DFT results

K2HgF6 (space group P-3m1) / r2SCAN shifted to the HSE06 gap / n(E ⊥ c) at 589 nm 2.12 / refractive index nc at 589 nm 1.79